compound	symmetry	theory	magnetic moment [μB per atom]
NbRu2Be	Fm-3m	PBE	0.00